Computed values

Q: What does HSE06 give for LaNiBi [P6_3/mmc, No. 194]?
A: The bulk modulus is 79 GPa.

Q: What does MACE-MPA-0 (machine-learned potential) give for YCd2SbO6 [R3, No. 146]?
A: The formation energy is -2.0 eV per atom.